{"formula": "CaCu3MnRu3O12", "sg": "R-3, rhombohedral", "xc": "r²SCAN+U", "cell volume per atom [Å³ per atom]": 10.2}